Simulation summary

zinc-blende gallium phosphide, Zr at the Ga position, spin magnetic moments of 0 and 1 μB in charge states +1 and 0, respectively by HSE => ΔQ (+1/0) 1.13 amu^½ Å, largest shift in atomic position between the relaxed +1 and 0 charge states 0.04 Å
rock-salt magnesium oxide, Re at the Mg position, spin magnetic moments of 1 and 0 μB in charge states 0 and -1, respectively by DD-r²SCAN => ΔQ (0/-1) 1.15 amu^½ Å, largest shift in atomic position between the relaxed 0 and -1 charge states 0.09 Å
m-zirconia, As at the O position, O site type: 3 × Zr at mean 2.09 Å, spin polarization 0 μB at q = +7 and 1 μB at q = +6 by HISS (remark: it has rearranged away from the named sites; one charge is never the lowest (negative U); an unsure charge correction) => ΔQ (+7/+6) 5.84 amu^½ Å, largest shift in atomic position between the relaxed +7 and +6 charge states 0.63 Å
alpha-alumina (space group R-3c), C at the O position complexed with an O-site vacancy, net spin moment: 0 μB for charge +2, 1 μB for charge +1, metastable defect configuration for charge +2 by r²SCAN => ΔQ (+2/+1) 3.82 amu^½ Å, largest shift in atomic position between the relaxed +2 and +1 charge states 0.63 Å
beta-silicon nitride (space group P6_3/m), C at the Si position complexed with Ge at the Si position, net spin moment: 0 μB for charge 0, 1 μB for charge -1, metastable defect configuration for charge 0 by HSE => ΔQ (0/-1) 3.42 amu^½ Å, largest shift in atomic position between the relaxed 0 and -1 charge states 0.51 Å
anatase TiO2 (space group I41/amd), Co on Ti's site, net spin 4 μB at charge -1 and 3 μB at charge -2 by r²SCAN => ΔQ (-1/-2) 1.28 amu^½ Å, largest shift in atomic position between the relaxed -1 and -2 charge states 0.11 Å
InGaZnO4 (space group P2/m), Li on Zn's site next to Li on Zn's site, with its cations ordered, net spin 1 μB at charge -1 and 0 μB at charge -2 by HSE (remark: the pair isn't bound at some charges) => ΔQ (-1/-2) 4.68 amu^½ Å, largest shift in atomic position between the relaxed -1 and -2 charge states 0.35 Å
rutile SnO2 (space group P42/mnm), Tc on Sn's site, net spin 1 μB at charge +2 and 2 μB at charge +1 by r²SCAN => ΔQ (+2/+1) 1.22 amu^½ Å, largest shift in atomic position between the relaxed +2 and +1 charge states 0.06 Å
gallium on the silicon site near the interface of Si3N4 on polar-face Al0.25Ga0.75N, 2.8 Å into the amorphous Si3N4 from interface 2, the N face, (000-1), of Al0.25Ga0.75N against Si3N4, at a site bonded to 4 N by HSE (remark: one site in one model; involves a charge at which the stack's own anions bond to each other; not converged with the cell's size; this method missed its lab check; includes rebonding) => ΔQ (+1/-1) 6.6 amu^½ Å
tetragonal germanium dioxide, Pd at the Ge position, spin magnetic moments of 0 and 1 μB in charge states 0 and -1, respectively by HSE => ΔQ (0/-1) 1.20 amu^½ Å, largest shift in atomic position between the relaxed 0 and -1 charge states 0.13 Å
rhombohedral lanthanum aluminate (space group R-3c), Co at the Al position, spin magnetic moments of 3 and 2 μB in charge states -1 and -2, respectively by r²SCAN => ΔQ (-1/-2) 1.97 amu^½ Å, largest shift in atomic position between the relaxed -1 and -2 charge states 0.07 Å
zincite (zinc oxide), As at the O position, spin magnetic moments of 2 and 1 μB in charge states +1 and 0, respectively by HISS => ΔQ (+1/0) 2.67 amu^½ Å, largest shift in atomic position between the relaxed +1 and 0 charge states 0.22 Å
interstitial O near the interface of amorphous Al2O3 on β-Ga2O3(-201), 0.7 Å into the β-Ga2O3 from interface 1, bonded to 1 Al + 1 Ga + 1 O at charge +1, bonded to 3 Al at charge -2 by HSE (remark: one site in one model; the defect moves or rebonds away from this site; its depth differs with its charge; this method missed its lab check; includes rebonding) => ΔQ (0/-2) 18.5 amu^½ Å
CuAu-type In0.5Ga0.5As, Re at the Ga position, spin magnetic moments of 1 and 0 μB in charge states +1 and 0, respectively by HISS => ΔQ (+1/0) 1.22 amu^½ Å, largest shift in atomic position between the relaxed +1 and 0 charge states 0.03 Å
ZB indium phosphide, Pt at the In position, spin magnetic moments of 3 and 2 μB in charge states 0 and -1, respectively by HSE (remark: the spin is unsure) => ΔQ (0/-1) 3.61 amu^½ Å, largest shift in atomic position between the relaxed 0 and -1 charge states 0.15 Å
zircon (ZrSiO4), N at the O position, net spin moment: 0 μB for charge +5, 1 μB for charge +4, metastable defect configuration for charge +4 by DD-r²SCAN (remark: it has rearranged away from the named sites; the same atoms are lower as another defect; an unsure charge correction) => ΔQ (+5/+4) 9.65 amu^½ Å, largest shift in atomic position between the relaxed +5 and +4 charge states 1.32 Å
m-hafnium oxide, Ba at the Hf position complexed with an O-site vacancy, O site type: 3 × Hf at mean 2.08 Å, spin polarization 0 μB at q = 0 and 1 μB at q = -1 by r²SCAN => ΔQ (0/-1) 4.17 amu^½ Å, largest shift in atomic position between the relaxed 0 and -1 charge states 0.38 Å
carbon substituted for silicon near the interface of SiO2 with the (11-20) face of 4H-SiC, at a depth of 2.1 Å in amorphous SiO2 from interface 2, 4-fold coordinated by O by HSE (remark: one site in one model; includes a wider rearrangement of the stack; involves a charge that breaks a bond of the interface's own; this method missed its lab check; includes rebonding) => ΔQ (0/-1) 12.1 amu^½ Å
beta-gallium oxide, Au at the Ga position, Ga site type: 6 × O at mean 2.00 Å, spin polarization 1 μB at q = +1 and 0 μB at q = 0 by DD-r²SCAN => ΔQ (+1/0) 2.42 amu^½ Å, largest shift in atomic position between the relaxed +1 and 0 charge states 0.31 Å
wurtzite gallium nitride (space group P6_3mc), Ge at the Ga position complexed with a N-site vacancy, net spin moment: 0 μB for charge +2, 1 μB for charge +1, metastable defect configuration for charge +1 by HSE (remark: the pair isn't bound at some charges) => ΔQ (+2/+1) 3.63 amu^½ Å, largest shift in atomic position between the relaxed +2 and +1 charge states 0.23 Å
H_i close to the Ge(001)–GeO2 boundary, d = 2.5 Å into Ge from interface 2, O-bonded (1) for q = +1, Ge-bonded (1) for q = -1 by HSE (remark: one site in one model; includes a wider rearrangement of the stack; not converged with the cell's size; its depth differs with its charge; this method missed its lab check; includes rebonding) => ΔQ (+1/-1) 20.5 amu^½ Å
alpha-quartz silica (space group P3_221), P at the Si position complexed with Sn at the Si position, net spin moment: 1 μB for charge 0, 0 μB for charge -1, metastable defect configuration for charge -1 by r²SCAN => ΔQ (0/-1) 4.72 amu^½ Å, largest shift in atomic position between the relaxed 0 and -1 charge states 0.55 Å
ordered Hf0.5Zr0.5O2 (space group Pc), N at the O position, on the O sublattice with 2 Hf and 2 Zr neighbours, average bond length 2.19 Å, total magnetization 1 μB for q = +4 and 0 μB for q = +3 by r²SCAN (remark: it has rearranged away from the named sites; one charge is never the lowest (negative U)) => ΔQ (+4/+3) 2.89 amu^½ Å, largest shift in atomic position between the relaxed +4 and +3 charge states 0.15 Å
oxygen interstitial near the heterointerface of an amorphous HfO2 film on amorphous In3GaZn2O8, in amorphous In3GaZn2O8, 4.3 Å from interface 2, coordinated by 2 In and 2 Zn in charge state +2 and by 3 In and 1 Zn in charge state -2 by HSE (remark: one site in one model; a metastable level; the glass itself may hold the carrier; the defect moves or rebonds away from this site; this method missed its lab check; includes rebonding) => ΔQ (+1/0) 22.9 amu^½ Å
2H-tungsten disulfide (space group P6_3/mmc), W-site vacancy, spin magnetic moments of 2 and 1 μB in charge states -2 and -3, respectively by r²SCAN (remark: the spin is unsure; one charge would lose its carrier to a band; an unsure charge correction) => ΔQ (-2/-3) 1.27 amu^½ Å, largest shift in atomic position between the relaxed -2 and -3 charge states 0.05 Å
interstitial H near the interface of SiO2 on the polar faces of Al0.25Ga0.75N, 1.5 Å into the amorphous SiO2 from interface 1, the metal face, (0001), of Al0.25Ga0.75N against SiO2, bonded to 1 O at charge +1, bonded to 1 Ga at charge -1 by HSE (remark: one site in one model; this method missed its lab check; includes rebonding) => ΔQ (+1/-1) 20.1 amu^½ Å
tetragonal SrTiO3 (space group I4/mcm), vacancy of Ti, net spin 0 μB at charge -2 and 1 μB at charge -3, in a metastable form at charge -2 by HISS (remark: one charge is never the lowest (negative U); depends on the cell's size; may include a distortion of the host itself) => ΔQ (-2/-3) 5.54 amu^½ Å, largest shift in atomic position between the relaxed -2 and -3 charge states 1.04 Å
3C-silicon carbide, Fe at the Si position, spin magnetic moments of 3 and 4 μB in charge states +1 and 0, respectively by r²SCAN (remark: a lower electronic state was found) => ΔQ (+1/0) 0.73 amu^½ Å, largest shift in atomic position between the relaxed +1 and 0 charge states 0.06 Å
nitrogen vacancy (V_N) in the vicinity of the Si3N4/GaN(1-100) interface, at a depth of 5.2 Å in amorphous Si3N4 from interface 2, 3-fold coordinated by Si by HSE (remark: one site in one model; a metastable level; its rebonding leaves an atom further out short of a bond; this method missed its lab check; includes rebonding) => ΔQ (+2/+1) 9.2 amu^½ Å
HfSiO4 (hafnium silicate) (space group I4_1/amd), Fe at the Hf position, spin magnetic moments of 5 and 4 μB in charge states -1 and -2, respectively by HSE => ΔQ (-1/-2) 1.50 amu^½ Å, largest shift in atomic position between the relaxed -1 and -2 charge states 0.09 Å
diamond-cubic germanium, substitutional B dopant complexed with a substitutional N dopant, spin magnetic moments of 0 and 1 μB in charge states 0 and -1, respectively by HSE (remark: the pair isn't bound at some charges) => ΔQ (0/-1) 1.25 amu^½ Å, largest shift in atomic position between the relaxed 0 and -1 charge states 0.10 Å
diamond cubic Si (space group Fd-3m), Ga on Si's site next to Te on Si's site, net spin 0 μB at charge +1 and 1 μB at charge 0 by DD-r²SCAN (remark: depends on the cell's size) => ΔQ (+1/0) 0.78 amu^½ Å, largest shift in atomic position between the relaxed +1 and 0 charge states 0.04 Å